Simulation summary

C2H6 adsorbed on α-cristobalite SiO2(101) with 2.4 OSiMe3 and 2.4 OH per nm², coverage 0.61 per nm², intact; r²SCAN+rVV10 (remark: one of several forms of this termination); net Bader charge of the adsorbate 0.00 e; change in vacuum level on adsorption 0.02 eV